At the anisotropic Eliashberg theory in PBEsol level, ZrTiN (Imma) shows a T$_{c}$ obtained by solving the anisotropic Eliashberg equations of 0.0 K.